{"formula": "4H-SiC(000-1) with a monolayer of F (one on each outermost C atom)", "case": "etch step (*Si)3CF + HF(g) → (*Si)2CHF + *SiF (HF breaking the C-Si back bond), 0.98 nm² cell", "xc": "r²SCAN+rVV10", "remark": "on the hexagonally stacked one of this polytype's two terraces; other bonds change too; charges from the smooth valence density", "AIM atomic charge of the reacting Si at the TS geometry [e]": 2.70, "AIM atomic charge of the reacting C at the TS geometry [e]": -1.29, "AIM atomic charge of the reacting F at the TS geometry [e]": -0.76, "AIM atomic charge of the reacting H at the TS geometry [e]": 0.34}
{"formula": "Rh", "sg": "Fm-3m, No. 225", "case": "step along [001] on the (110) surface, unreconstructed, one layer high, from the vicinal (430) surface with terraces 9.3 Å wide", "xc": "PBEsol", "remark": "rough, as it depends on the slab's thickness; such dipoles came out smaller than the few measured ones", "electric dipole moment of one repeat length of step (positive for work function change ΔΦ < 0) [D]": 0.022}
{"formula": "low-cristobalite SiO2(101) covered with OCH3 at an areal density of 4.9 nm⁻²", "case": "O atom (in OH; bonded to H, and to C of the surface; accepting an H bond from O, donating an H bond to O) of reacted H2O (split into CH4O (with CH3 from the slab, with no bond to the surface) and H (on O)), coverage 0.61 per nm²", "xc": "HSE06 ΔSCF on r²SCAN+rVV10 geometries", "remark": "its lab check passed, but had no case like this; other products may be lower", "O 1s binding energy (referenced to the vacuum level of the adsorbate-free surface, calibrated to one measured line) [eV]": 537.68, "O 1s binding energy shift relative to the substrate peak [eV]": 0.88}
{"formula": "ordered Hf0.5Zr0.5O2", "sg": "P2_1, No. 4", "case": "gold-on-hafnium substitution, an ordered alloy", "xc": "r²SCAN with HSE06 band edges", "remark": "spin-orbit coupling matters here, and is left out; less sure for a partly filled d or f shell; the host's gap may be too narrow", "ε(2-/3-) − Ev [eV]": 3.27, "Ec − ε(2-/3-) [eV]": 2.44}
{"formula": "bare (010) surface of NiSi (space group Pnma, b < a and b < c)", "case": "surface Si atom (bonded to 4 Ni and Si, and to S of the adsorbate; level with the adsorbate-free surface's top heavy atom) beside reacted BuSH (split into C4H9S (on Si) and H (on Si)), coverage 0.89 per nm²", "xc": "r²SCAN+rVV10", "remark": "the thin slab distorts; the surface is metastable, as it has a lower form; other products may be lower", "shortest Si–Ni bond length [Å]": 2.25, "longest Si–Ni bond length [Å]": 2.37, "interatomic distance between bonded Si atoms [Å]": 2.47, "Si–S(ads) bond length [Å]": 2.30}
{"formula": "monoclinic ZrO2", "case": "selenium-on-oxygen substitution, on the O site with 4 Zr neighbours at a mean 2.21 Å, net spin 0 μB at charge +6 and 1 μB at charge +5, in a metastable form at charge +6", "xc": "HISS", "remark": "it has rearranged away from the named sites; one charge is never the lowest (negative U); an unsure charge correction; this method missed its lab check", "ε(6+/5+) − Ev [eV]": 1.42, "Ec − ε(6+/5+) [eV]": 4.71}
{"formula": "*CH3CH → *CH2CH + *H on the Hf/N-terminated HfN(100) facet", "xc": "RPBE//rev-vdW-DF2", "remark": "not checked against measurements", "surface reaction energy ΔE, each adsorbate in its own cell [eV]": -0.17}
{"formula": "the aqueous cleavage of the Si-O bond of Si(OSiH3)3-OH (a cluster model of SiO2) by water (helped by NH4⁺)", "case": "3 further explicit waters, etchant at 1 mol/L, associative path", "xc": "PBE0-D3(BJ)/SMD//B3LYP-D4", "remark": "this method missed its lab check; the change with temperature is unreliable", "lg(k/s⁻¹) per bond from Eyring theory at 80 °C and c(etchant) = 1 mol/L": -1.8}